Calculated properties

Crystal  Space group  System  Functional  Result
Ta3Re2B2  Cmmm  (010) surface  r²SCAN  workfunction 5.02 eV
BeZr<sub>2</sub>B<sub>3</sub>  P-6m2, No. 187  -  r²SCAN  magnetic moment 0.00 Bohr magnetons per atom
AlMoF6  R-3  temperature: 300, mass of: Al, mass: 184.0  Boltzmann equation in r²SCAN+U+rVV10, with Al's mass set to 184  average frequency-normalised phonon broadening at room temperature from Boltzmann transport in r2SCAN+U with a modified mass for one element 1.82 %; relative coherence contribution to the lattice thermal conductivity at room temperature (BTE, r2SCAN+U, mass of one element modified) 2.01 %; τ<sub>4ph</sub>⁻¹/τ<sub>tot</sub>⁻¹ of heat-carrying modes (300 K, BTE, r²SCAN+U, modified mass for one element) 6.9 %; phonon mean free path at 50% cumulative lattice thermal conductivity at room temperature (BTE, r2SCAN+U, one element's mass changed) 45.8 nm
HfScZn<sub>6</sub>N<sub>6</sub>  P-3m1, No. 164  -  r²SCAN, from the optical spectrum  plasma frequency of the conduction electrons 2.69 eV
BiCuBa<sub>2</sub>  Fm-3m, No. 225  -  r²SCAN+rVV10  incompressibility 31 GPa
WVCa<sub>2</sub>O<sub>6</sub>  P2<sub>1</sub>/c, No. 14  -  r²SCAN+U  site magnetic moment (max.) 1.99 μB; J<sub>s</sub> 0.00 T; energy of the lowest non-ferromagnetic order relative to the ferromagnetic state -27.6 meV per magnetic atom
Se<sub>5</sub>S  C2, No. 5  temperature: 600, bands: hse06, carriers: holes, doping: 19  AMSET without the carriers' screening of phonons (r²SCAN's bands fitted to HSE06's, with spin-orbit coupling)  polar optical phonon scattering rate of holes in the pure crystal at 600 K 42.8 per ps; Seebeck coefficient calculated with AMSET at 600 K and a hole concentration of 10¹⁹ cm⁻³ 502 μV K⁻¹
Na<sub>3</sub>CaFe<sub>2</sub>P<sub>3</sub>O<sub>12</sub>  C2/c, No. 15  -  r²SCAN+U  calculated bandgap 3.57 eV
PtCo<sub>3</sub>  Pm-3m, No. 221  -  r²SCAN  incompressibility 207 GPa
V<sub>4</sub>Ca<sub>4</sub>Na<sub>4</sub>KO<sub>16</sub>F  I-4, No. 82  -  r²SCAN  volume per atom 13.5 A^3/atom
NiCo<sub>3</sub>Mn<sub>4</sub>  Im-3m, No. 229  -  r²SCAN  incompressibility 193 GPa
Fe<sub>2</sub>BiLaO<sub>6</sub>  R3, No. 146  -  r²SCAN+U  incompressibility 144 GPa
Mg3Zn3Mn2Mo7ON14  P3m1  -  r²SCAN  formation energy -0.82 eV per atom
Zn<sub>3</sub>GeAs<sub>2</sub>Se<sub>2</sub>  P-4m2, No. 115  -  r²SCAN+rVV10  crystallographic density D<sub>x</sub> 5.35 g/cm3; ΔE vs. competing phases 19 meV atom⁻¹; cohesive energy 3.08 eV per atom
Co<sub>2</sub>CrMgP<sub>2</sub>  P2<sub>1</sub>/m, No. 11  double counting: fixed, bands: r2scan, kelvin: 600  r²SCAN+DMFT at 600 K with a fixed double counting, paramagnetic, with an assumed rate for phonons  ρ<sub>DMFT</sub>(600 K) 236 μΩ cm
AgPSe  Cmc21  -  r²SCAN  crystallographic density D<sub>x</sub> 5.23 g/cm3; ΔE vs. competing phases 72 meV atom⁻¹; cohesive energy 3.00 eV per atom